When a Fe(Zn) center in Li2 Se4 Sn1 Zn1 (I-4, No. 82) (substituted fraction x = 1/4) is calculated with LDA (remark: doubtful: it includes the strain energy of another functional's geometry), the ΔE_sub is 1.51 eV.
When B substituting for C in CaCN2 (R-3m) (1 in 8) is calculated with PBE, the ΔE_sub is 1.14 eV.